[BEEF-vdW] Pt2Pd5 in C2/m, (001) surface, 12.2 Å film: density of states within about 0.2 eV of the Fermi level = 1.962 states/eV per atom
[HLE16] rhombohedral MgZn5S5Se in R3m, As on the S site (site 4 of 5), 1 of 20 replaced: net spin moment of the cell = 1.002 μB, largest spin moment on one atom = 0.414 μB
[TPSS] tetragonal BaSr2Ti3O9 in P4/mmm, neutral vacancy on the Sr sublattice, 30-atom supercell: net spin moment of the cell = 1.927 μB, largest spin moment on one atom = 0.154 μB
[r2SCAN+rVV10] rhombohedral Ge2MnSe4 in R-3m, Ti on the Mn site, 1 of 4 replaced: substitution energy = -1.46 eV
[r2SCAN+rVV10] BaPd2InAl in P4/nmm, (100) surface, 4.6 Å film (remark: doubtful): density of states within about 0.2 eV of the Fermi level = 0.508 states/eV per atom
[revM06] trigonal zinc telluride in P-3m1, neutral Te on the Zn site, 36-atom supercell: calculated widest gap near the Fermi level = 3.214 eV, calculated gap between filled and empty levels = 3.214 eV [measured: undoped ZnTe (zincblende, F-43m): band gap = 2.3 eV]
[LDA] La8RhGe5 in I-4: density of states within about 0.4 eV of the Fermi level = 0.687 states/eV per atom
[MS1] trigonal RbSnInCl6 (11-20) surface in P312, 7.0 Å thin film: ionization potential = 6.97 eV
[HSEsol] rhombohedral LaRhPd2Al4 in R-3m, neutral vacancy on the La sublattice, 32-atom supercell: density of states within about 0.4 eV of the Fermi level = 0.361 states/eV per atom
[HSE06] monoclinic Cd4HgS3Te2 in Cm: calculated widest gap near the Fermi level = 0.970 eV, calculated gap between filled and empty levels = 0.970 eV
[rev-vdW-DF2] trigonal Mg3Pd4Al2 in P-3m1 (remark: doubtful: it includes the strain energy of another functional's geometry): energy of formation = -0.61 eV per atom
[r2SCAN] orthorhombic BaSc2ZrO6 in Pmn21, Pb on the Ba site, 1 of 4 replaced: substitution energy = 3.92 eV
[BLYP] A15 Ta3Au in Pm-3n, Na substituting for Au, 1 in 8 (remark: doubtful: it includes the strain energy of another functional's geometry): substitution energy = 2.95 eV
[r2SCAN+SOC] rhombohedral HfZr2NbN4 (11-20) surface in R3m, 4.8 Å thin film (remark: doubtful: it includes the strain energy of another functional's geometry): surface energy = 2.75 J/m²
[r2SCAN] hexagonal Ba2Sr3InGa5 in P-6m2, Zn on the Ga site (3-fold site), 1 of 20 replaced: lattice constant a = 5.927 Å, lattice constant c = 10.69 Å, mean distance from the doped site to its 3 nearest neighbours = 2.582 Å, change in volume per atom = 0.282 %
[r2SCAN] Nb2In in I4/mmm, Ta substituting for Nb, 1 in 18: substitution energy = 0.18 eV
[PBEsol] hexagonal TiCu2 in P6/mmm (remark: without LO-TO splitting): top optical phonon = 249 cm⁻¹
[rVV10] monoclinic RbNbOBr4 in C2, Ba on the Rb site, 1 of 4 replaced: substitution energy = -1.89 eV
[GAM] Cu2HgSnS2Se2 in P1: energy of formation = -0.16 eV per atom
[LDA] β-CuCNS in P63mc, Bi on the S site, 1 of 8 replaced (remark: doubtful): net spin moment of the cell = 0.171 μB, largest spin moment on one atom = 0.076 μB
[r2SCAN] IrNiSi4 in R-3m, Ge substituting for Si (4-fold site), 1 in 16: substitution energy = 0.67 eV
[r2SCAN] TaAuAg, (110)-cut slab, with a thickness of about 8 Å: density of states within about 0.2 eV of the Fermi level = 0.626 states/eV per atom
[r2SCAN] orthorhombic PtPd4Ag3Au in Imm2: density of states within about 0.4 eV of the Fermi level = 0.639 states/eV per atom, energy of mixing from PtPd4Ag4 and PtPd4Au4 in the I4/mmm structure = -8.667 meV/atom
[r2SCAN+rVV10] tetragonal V3Ru4Ni (100) surface in I4/mmm, 6.3 Å thin film: density of states within about 0.2 eV of the Fermi level = 1.088 states/eV per atom